Simulation summary

Compound & Space group & Case & Functional & Remark & Substitution energy [eV] \\
\hline
ScNi4Cd & No. 216 & cobalt incorporated on the nickel sublattice, 1 in 16 & SOGGA & - & 0.52 \\
ScGa2AlN4 & Pm & Pb substituting for Sc, 1 in 4 & vdW-DF-C09 & doubtful: it includes the strain energy of another functional's geometry & 6.44 \\
Pd2Si & No. 157 & antimony incorporated on the silicon sublattice (site 2 of 2), 1 in 9 & PET-MAD-S 1.6 (machine-learned potential) & - & 0.85 \\
Mg3Ir2ZnSi2 & No. 156 & copper incorporated on the magnesium sublattice (next to 4 Ir, 4 Mg and 3 Si), 1 in 12 & mBEEF & doubtful: it includes the strain energy of another functional's geometry & 0.50 \\
CuInTe2 & No. 122 & tantalum incorporated on the indium sublattice, 1 in 8 & PET-OMat-S (machine-learned potential) & - & 2.11 \\
GaB2P2Sb & No. 156 & germanium incorporated on the phosphorus sublattice (next to 3 B and 1 Ga), 1 in 8 & PET-OMat-S (machine-learned potential) & - & 0.26 \\
CuGa3Al2O8 & No. 44 & fluorine incorporated on the oxygen sublattice (next to 2 Al and 2 Ga), 1 in 16 & rMS-RPBEl & doubtful: it includes the strain energy of another functional's geometry & 1.05 \\
CaBiO2I & No. 63 & sulfur incorporated on the oxygen sublattice, 1 in 12 & SevenNet-0 (machine-learned potential) & - & 3.13 \\
CV2 & No. 164 & oxygen incorporated on the carbon sublattice, 1 in 9 & LDA & doubtful: it includes the strain energy of another functional's geometry & -3.41 \\
MgLaCuGa & No. 216 & indium incorporated on the magnesium sublattice, 1 in 8 & GAM & doubtful: it includes the strain energy of another functional's geometry & -0.31 \\
YNi5B2 & No. 71 & zirconium incorporated on the yttrium sublattice, 1 in 4 & MACE-MPA-0 (machine-learned potential) & - & 0.15 \\
MoAl5 & R-3c & Cd substituting for Mo, 1 in 8 & r²SCAN & - & 3.60 \\